formula & case & functional & remark & result \\
\hline
GaEt3 adsorbed on bare wurtzite ZnO(10-10) & molecular adsorbate, areal density 0.75 nm⁻² & r2SCAN+rVV10 & - & deformation energy of the surface 0.62 eV; deformation energy of the adsorbate 1.35 eV; interaction energy of the deformed adsorbate and surface -4.14 eV; nonlocal dispersion term of the adsorption energy -0.65 eV \\
Ru(0001)-(2×2) with 0.25 ML of O in hcp sites & C atom (bonded to 3 H and Al; one of 2 alike) of intact adsorbed AlMe2(OiPr), surface coverage 0.99 nm⁻² & RPBE ΔSCF on r2SCAN+rVV10 geometries & its lab check passed, but had no case like this & core-level C 1s binding energy (from the Fermi level, calibrated to one measured line) 282.85 eV \\